Computed values

According to r2SCAN+rVV10//rev-vdW-DF2, the reaction 5 TiCpCl3(g) + 63/2 SiH2I2(g) → Ti5Si3(s) + 5 CpH(g) + 21 SiHI3(g) + 15/2 SiCl2(g) + 37/2 H2(g) (remark: this method missed its lab check, putting depositions too far uphill) has a ZPE-uncorrected reaction energy (electronic energies only) of 19.51 eV, a reaction free energy ΔG(T = 200 °C, pi = 1 bar for each gas) of 10.37 eV, a reaction free energy ΔG(T = 300 °C, pi = 1 bar for each gas) of 8.65 eV and a reaction free energy ΔG(T = 400 °C, pi = 1 bar for each gas) of 6.89 eV.

At the r2SCAN+rVV10//rev-vdW-DF2 level, the reaction Ti(N(CH3)2)3Cp(g) + 2 SiHCl3(g) + 8 H2(g) → TiSi2(s) + 3 HCN(g) + 8 CH4(g) + 6 HCl(g) (remark: this method missed its lab check, putting depositions too far uphill) shows a ZPE-uncorrected reaction energy (electronic energies only) of 3.13 eV, a reaction free energy ΔG(T = 200 °C, pi = 1 bar for each gas) of -1.18 eV, a reaction free energy ΔG(T = 300 °C, pi = 1 bar for each gas) of -2.14 eV and a reaction free energy ΔG(T = 400 °C, pi = 1 bar for each gas) of -3.08 eV.